First-principles data

| formula | system | theory | remark | Al 2p3/2 CLS relative to the substrate component [eV] | initial-state contribution to the Al 2p3/2 core-level shift relative to the substrate peak [eV] | Al 2p3/2 final-state shift vs. the substrate line [eV] |
|---|---|---|---|---|---|---|
| hydroxylated α-Al2O3(0001) surface with 15.3 bridging OH groups per nm² | Al atom (in C4H13AlN; bonded to 2 H and N, and to 2 O of the surface) of the adsorbed product of the step O-H* + AlH3(NEtMe2) → O-AlH2(NEtMe2)* + H2, coverage 0.73 per nm² | r2SCAN ΔSCF on r2SCAN+rVV10 geometries | its lab check passed, but had no case like this; the product may have lower forms | -0.18 | -0.16 | -0.02 |